Compound	Symmetry	System	Method	Remark	Result
GaN	-	Ga-site Rh, 1×10²⁰ cm⁻³ of defects in the +2 charge state, neglecting phonon-carrier scattering	PBEsol (partly with r2SCAN force constants) + T-matrix and Boltzmann transport	the same calculation in r2SCAN missed its lab check on dopants that give free carriers; from a small supercell, whose images affect the defect strongly	mean phonon-defect scattering rate from the mass change alone (1 THz) 0.012 ns⁻¹; mean phonon-defect scattering rate from the mass change alone (1.5 THz) 0.064 ns⁻¹; mean phonon-defect scattering rate from the mass change alone (2 THz) 0.23 ns⁻¹; mean phonon-defect scattering rate from the mass change alone (3 THz) 2.0 ns⁻¹; mean phonon-defect scattering rate from the mass change alone (4 THz) 17 ns⁻¹; mean phonon-defect scattering rate from the mass change alone (6 THz) 13 ns⁻¹
β-Ga2O3	C2/m	Na on Ga's site, in its lowest form at each charge	r²SCAN	not checked against measurements	lowest principal value of the elastic dipole (positive if it expands the crystal) (charge 0) 3.2 eV; middle principal value of the elastic dipole (positive if it expands the crystal) (charge 0) 11.7 eV; highest principal value of the elastic dipole (positive if it expands the crystal) (charge 0) 15.3 eV
AlAs	-	As-site Ge, 1×10²⁰ cm⁻³ of defects in the -1 charge state, neglecting phonon-carrier scattering	HSE06 (partly with r2SCAN force constants) + T-matrix and Boltzmann transport	the same calculation in r2SCAN missed its lab check on dopants that give free carriers; the defect's scattering is probably a little low; the change in the bonds probably reaches beyond the atoms calculated	lattice thermal conductivity at 300 K (with only the defect's force-constant change) 81.1 W/(m K)
amorphous indium-zinc oxide (1:5 In:Zn)	-	O atom (bonded to 2 In and 2 Zn; 3.26 Å from the defect) at interstitial H (charge -1; as a hydroxyl; nearest metals Zn at 2.3 Å, Zn at 2.4 Å, Zn at 2.4 Å, Zn at 2.5 Å and In at 2.8 Å)	r²SCAN	such values missed their lab check; a learned potential made the glass; it may ionize in a larger cell; metals trap two of the electrons, and in HSE06 such forms are almost never as stable as charge +1	quadrupole coupling C_Q of ¹⁷O 3.12 MHz; field-gradient asymmetry η 0.81
reaction Ir(C2H4)2(Cp)* → Ir(cyclo[CCHCHCHCH])(C2H4)2* + H* on Ir(211) precovered with 5.5 H per nm²	-	1.82 nm² surface supercell	RPBE//rev-vdW-DF2	the reactant is unbound in this method, so this means little	activation barrier from the adsorbed reactant 1.00 eV
CH3C(CH3)NH adsorbed on the Co/Si-terminated CoSi(100) surface	-	-	detailed balance with unit sticking on optB88-vdW//rev-vdW-DF2	the same calculation in rev-vdW-DF2 missed its lab check on binding energies	log10 of the desorption rate constant in s⁻¹ (200 °C) 1.1; log10 of the desorption rate constant in s⁻¹ (300 °C) 4.1; log10 of the desorption rate constant in s⁻¹ (400 °C) 6.2
Pt(MeCp)Me3 adsorbed on bare TiN(100)	-	coverage 0.86 per nm², intact	r2SCAN+rVV10	partly dissociated, with a bond stretched by over 18%	shortest bond from adsorbate Pt to surface Ti 2.40 Å; largest change in Pt-C bond length on adsorption 1.988 Å; largest change in C-C bond length on adsorption -0.061 Å; largest change in C-H bond length on adsorption 0.026 Å
the gas-phase dissociative electron attachment e⁻ + AlHPh → AlPh⁻ + H	-	-	PBE0-D3(BJ)//ωB97X-D3(BJ)	not checked against measurements	thermochemical threshold energy at 0 K 1.59 eV
H-covered Si(001)-2×1, strained by −1.5% in its plane	-	neutral Sn atom on Si's site, 2.29 nm² cell	r2SCAN+rVV10	this method missed its lab check	segregation energy from the ninth atomic layer to the sixth atomic layer (negative if favourable) -0.01 eV
low-density non-crystalline InGaZnO4 (mass density 5.53 g/cm³)	-	24 Zn atoms, no defects, quench #6	HSE06 on r2SCAN geometries	such values missed their lab check; a learned potential made the glass	mean size of the quadrupole coupling C_Q of ⁶⁷Zn (over all) 23.4 MHz; mean size of the quadrupole coupling C_Q of ⁶⁷Zn (over the 20 bonded to 4 O) 24.5 MHz; mean size of the quadrupole coupling C_Q of ⁶⁷Zn (over the 4 bonded to 5 O) 17.9 MHz
wurtzite AlN	P63mc	vacancy of Al, net spin 1 μB at charge -2 and 0 μB at charge -3, in a metastable form at charge -2	HISS	from an extrapolated curve; such barriers missed their lab check, and real ones can be far lower	classical capture barrier from the configuration-coordinate curves (hole capture at charge -3) 1.96 eV
Ni	Fm-3m	adsorbed atomic S on the (111) surface, unreconstructed, with the B step (close-packed, with a triangular microfacet), on the vicinal (332) surface with terraces 11.3 Å wide, one S per 7.3 Å of step, with S in the terrace's middle, in an hcp hollow, bonded to 3 Ni of the terrace	r2SCAN+rVV10 on rescaled PBEsol geometries	not checked against measurements; a single point with large forces left, so relaxing it would change the energy	energy relative to its best terrace site 0.07 eV